Computed values

[PBEsol on HSE06 geometries] gallium mononitride (GaN), fluorine at an interstitial site paired with cadmium incorporated on the gallium sublattice, charge -1, spin 1/2, about C1 symmetry, nucleus: Ga with 4 N at 1.88 to 1.95 Å, 1.88 Å from the atom with the most spin: e²qQ/h for ⁶⁹Ga = 17.0 MHz, atomic spin population (Voronoi partitioning) = 0.004 electrons